Compound & Space group & Functional & Result \\
\hline
BaPdSi$_4$ & C2/m & r2SCAN & unscreened plasma energy of free electrons 2.67 eV; least unscreened plasma energy over polarisations 1.61 eV; lowest plasmon 13.16 eV; sunlight absorbed by an opaque piece 48 %; daylight through a 10 nm film 22 %; width of hyperbolic range 0.00 eV \\
Tl$_3$AcNp$_2$Te$_6$ & C2/m & r²SCAN+rVV10 & volume 37 Å³ per atom \\
MgIn4Sn5 & P4/mmm & r2SCAN & bulk modulus 47 GPa \\
Ta$_2$MoFe & P4/mmm & r2SCAN & largest spin moment within a sphere 1.48 μB \\
Lu(TeO$_3$)Br & Pnma & r2SCAN & field gradient Vzz (Br) 8.66 ×10²¹ V/m²; field gradient's asymmetry (Br) 0.20; quadrupole coupling size (Br) 64.6 MHz; highest NQR line (Br) 32.5 MHz \\
BaSrRhAs & Amm2 & r²SCAN+rVV10 & formation energy -0.8 eV per atom \\
MnC6O2N6H8 & C2/m & r²SCAN+rVV10 & calculated least direct gap 3.14 eV \\
Na$_2$VO(P$_2$O$_7$) & P2$_1$/c & r²SCAN+U & electrons per atom (filled shells, V 3d) 3.0; band centre from the valence band top (filled shells, V 3d) -3.16 eV; electrons per atom (filled shells, P 3p) 1.1; band centre from the valence band top (filled shells, P 3p) -6.43 eV; electrons per atom (filled shells, O 2p) 5.0; band centre from the valence band top (filled shells, O 2p) -3.94 eV \\
La2Rh3InAs4 & P-4m2 & r2SCAN & unscreened plasma energy of free electrons 3.43 eV; least unscreened plasma energy over polarisations 2.37 eV; lowest plasmon 15.88 eV; sunlight absorbed by an opaque piece 48 %; daylight through a 10 nm film 28 %; width of hyperbolic range 0.00 eV \\
BaMgCdBr$_6$ & P-31c & r²SCAN+rVV10 & mean Bader basin volume (Ba) 28.8 Å³; mean Bader basin volume (Mg) 6.0 Å³; mean Bader basin volume (Cd) 16.9 Å³; mean Bader basin volume (Br) 39.9 Å³ \\
Sc$_2$CoIn & P4/mmm & r²SCAN with spin–orbit coupling & spin magnetisation 0.16 T \\
Gd$_3$CuSiS$_7$ & P6$_3$ & r²SCAN shifted to the HSE06 gap & refractive index at 589 nm (across c) 2.78; refractive index at 589 nm (along c) 2.68 \\
RhPdCuZn & F-43m & r2SCAN & nearest neighbours (Pd–Cu) 2.58 Å; nearest neighbours (Pd–Zn) 2.58 Å; nearest neighbours (Rh–Cu) 2.58 Å \\
Cu$_2$MgSe$_2$ & P2$_1$ & r²SCAN shifted to the HSE06 gap & refractive index at 589 nm (at 33° from a) 2.58; refractive index at 589 nm (along b) 2.72; refractive index at 589 nm (at 37° from c) 2.90 \\
RaCl$_2$·H$_2$O & Pnma & r2SCAN & nearest neighbours (O–H) 0.97 Å; nearest neighbours (H–Cl) 2.20 Å; nearest neighbours (Ra–O) 2.93 Å \\
MgFeBr$_4$ & C2/m & r²SCAN+U+rVV10 & energy above hull 1 meV/atom; density 4.25 g/cm³ \\